crystal  system  functional  remark  surface-normal component of the infrared intensity per cell [km/mol]
SiO2 (amorphous, surface OH: 4.1 nm⁻²)  band of the antisymmetric Si-C stretch of CH3 bonded to Si (mixed with the skeletal bend at Si bonded to two C and two O; rock of CH3 bonded to Si; one mode per cell) at the reacting site after the step O-H* + O-SiMe2(NMe2)* → (O)2SiMe2* + HNMe2 (earlier: SiMe2(NMe2)2 binds at O-H and loses NMe2 as HNMe2), 1.5 nm² cell  r2SCAN+rVV10  not checked against measurements; one small patch, and a learned potential made the glass; the product may have lower forms  17
β-Si3N4(0001) with 6.0 NH2 and 6.0 NH per nm²  band of the scissor of NH2 bonded to two Si (one mode per cell) at the reacting site after the step N-H* + MoF6 → N-MoF5* + HF, 1.5 nm² cell  r2SCAN+rVV10  not checked against measurements; the product may have lower forms  21